First-principles data

Compound; Symmetry; Functional; Remark; Result
CNI; R3m; HSE06+D3; with a line 95% as strong at 461 cm⁻¹; frequency of the highest-intensity Raman-active mode at the HSE06 level 2280 cm⁻¹
MgHfF6; R-3, rhombohedral; HSE06 hybrid DFT; -; "frequency of the highest-intensity Raman-active mode at the HSE06 level 264 cm⁻¹; absolute Raman efficiency of the dominant line above 50 cm⁻¹ at the HSE06 level 14.4 10⁻⁹ per cm and steradian; total Raman scattering efficiency above 50 cm⁻¹ (HSE06, LO modes excluded) 20.4 10⁻⁹ per cm and steradian; HSE06 area fraction of the strongest peak in the Raman spectrum 70 %; frequency of the highest optical mode at Γ calculated with the HSE06 hybrid functional, neglecting LO–TO splitting 663 cm⁻¹"